First-principles data

With PET-MAD-S 1.6+D3(BJ) (machine-learned potential), we obtain for Cs2RbKF4 in P2/m (on the lattice of Cs2RbTlF4) (remark: without LO-TO splitting) a highest zone-center phonon of 240 cm-1.

With r2SCAN meta-GGA, we obtain for Cu3FeIn2S6 in No. 5 (remark: not the ground state; doubtful: it includes the strain energy of another functional's geometry) a formation energy of -0.59 eV/atom.

Calculations on BaCaN12 in No. 6 with optB88-vdW yield a calculated smallest direct gap of 3.643 eV.

With DFT (PBEsol), we obtain for Pb3S2Se in No. 164 an elastic constant C33 of 82.74 GPa, an elastic constant C44 of 49.74 GPa, a Poisson's ratio (Hill average) of 0.267, a longitudinal speed of sound in a polycrystal of 3.549 km/s, a transverse speed of sound in a polycrystal of 2.002 km/s and an elastic Debye temperature of 222.2 K.

With DFT (PBEsol), we obtain for AgAu3Pd4Sc4 in No. 44 a density of states within about 0.4 eV of the Fermi level of 0.533 states/eV per atom, a highest zone-centre vibration of the computed cell of 243.9 cm⁻¹ and an energy of mixing from ScPdAg and ScPdAu in the I4mm structure of -3.913 meV/atom.

With r2SCAN meta-GGA, we obtain for BaSiF6 (barium hexafluorosilicate) in No. 225 ((001)-plane biaxial strain: +1.5%) a lowest optical phonon at the zone centre (negative if imaginary) of 15.83 cm⁻¹, a mean electronic relative permittivity of 1.732, a long-wavelength refractive index (mean over directions) of 1.316 and a birefringence (extraordinary less ordinary index) of 0.003.

With DFT-LDA, we obtain for Sc2Se2Te in No. 71 a formation energy of -1.61 eV/atom.

Calculations on Ge3P4 in P-43m with PET-OMAD-S (machine-learned potential) yield a shear modulus (Hill average) of 41.13 GPa, a Young's modulus (Hill average) of 101.4 GPa, an elastic constant C11 of 101.4 GPa, an elastic constant C12 of 43.92 GPa, an elastic constant C44 of 52.30 GPa and a Poisson's ratio (Hill average) of 0.232.

With EAM (force field), we obtain for Ta2TiW4 in No. 166 (remark: without LO-TO splitting) a highest zone-center phonon of 263 cm-1.

With HSE06 hybrid DFT, we obtain for CaMgSSe in No. 38 (uniaxially strained by -1.2% along [010]) (remark: without LO-TO splitting) a highest zone-center phonon of 357 cm-1.

With PET-OMat-S (machine-learned potential), we obtain for Ca2InPd in No. 123 (remark: doubtful: it relaxed to a cell whose proportions differ from the given one's by over 8%) a shear modulus (Hill average) of 20.51 GPa, a Young's modulus (Hill average) of 52.97 GPa, an elastic constant C11 of 71.70 GPa, an elastic constant C12 of 28.42 GPa, an elastic constant C13 of 32.46 GPa and an elastic constant C33 of 53.13 GPa.

Calculations on Be5MgS2Te4 in No. 156 with DFT (PBEsol) yield a bulk modulus of 61 GPa.

With r2SCAN meta-GGA, we obtain for In3Ir2Pd in No. 123 a lattice constant a of 3.081 Å, a lattice constant c of 10.73 Å, a density of 13.62 g/cm³, a mean distance to the nearest neighbour of 2.806 Å and a mean distance from In to its 12 nearest neighbours of 2.906 Å.

Calculations on Br5CsLi3Rb in No. 8 with PET-OMat-S+D3(BJ) (machine-learned potential) yield a shear modulus (Hill average) of 9.95 GPa, a Young's modulus (Hill average) of 25.18 GPa, a Poisson's ratio (Hill average) of 0.265, a longitudinal speed of sound in a polycrystal of 2.926 km/s, a transverse speed of sound in a polycrystal of 1.654 km/s and an elastic Debye temperature of 177.9 K.

Calculations on WSCl4 in P-1 with PET-OMAD-S+D3(BJ) (machine-learned potential) (remark: without LO-TO splitting) yield a highest zone-center phonon of 554 cm-1.

Calculations on LiNiP in P4/nmm with HISS yield a calculated band gap of 0.00 eV.

Calculations on Cu2InO4Sc in No. 10 with r2SCAN meta-GGA yield a bulk modulus of 141 GPa.

Calculations on Ni2SiTi in No. 194 (lattice fixed to that of ScNi2Si) with HSE06 hybrid DFT yield a density of states within about 0.2 eV of the Fermi level of 0.692 states/eV per atom.

Measurements on As2O3 (monoclinic, P21/c) find a band gap of 4.0 eV. Calculations on As2O3 (arsenic trioxide) in No. 43 with MVS yield a calculated band gap of 4.09 eV.

With r2SCAN+D3(BJ), we obtain for SO2 (sulfur dioxide) in No. 19 (P = 4 GPa) a calculated smallest direct gap of 2.769 eV.

With LDA+SOC, we obtain for CrCu2Pd in P4/mmm a density of states within about 0.2 eV of the Fermi level of 0.679 states/eV per atom, a largest spin moment on one atom of 3.231 μB and a largest orbital moment on one atom, in size of 0.009 μB.

Calculations on NaTlSe2S in Cm with DFT (PBEsol) yield an electron effective mass of 0.25 m_e.

With DFT (PBEsol), we obtain for B2GaO6Sr in No. 148 ((0001)-plane biaxial strain: -0.5%) a volume of 11.2 Å³/atom.

With mTASK, we obtain for I4InKRb2 in No. 10 (remark: doubtful) a hole mass (harmonic mean over directions) of 2.239 m_e.

Calculations on TaW3Mo4 in Pmmm (+0.75% biaxial strain in the (100) plane) with DFT (PBEsol) yield a density of states within about 0.2 eV of the Fermi level of 0.541 states/eV per atom and a mean in-plane stress, positive in tension of 4.183 GPa.

With r2SCAN meta-GGA, we obtain for Br4Cl2CsHfLi in No. 5 (remark: doubtful) a hole mass (harmonic mean over directions) of 5.957 m_e.

With r2SCAN meta-GGA, we obtain for NaPSr in No. 216 a volume of 29.0 Å³/atom.

Calculations on MnIrCoGe in F-43m (at 6 GPa) with r2SCAN meta-GGA yield a calculated band gap of 0.00 eV.

Calculations on BaIn3Zn in No. 107 with DFT-LDA yield a density of states within about 0.2 eV of the Fermi level of 0.352 states/eV per atom.

Calculations on half-Heusler HfIrSb in F-43m with SCAN yield a volume of 20.2 Å³/atom.

With optPBE-vdW, we obtain for Te6TiZr in No. 6 a volume of 29.7 Å³/atom.

Calculations on Al3Si in No. 221 (lattice fixed to that of Al3Ge) with r2SCAN meta-GGA (remark: doubtful) yield a density of states within about 0.2 eV of the Fermi level of 0.434 states/eV per atom and a mean Fermi velocity of 10.42 10⁵ m/s.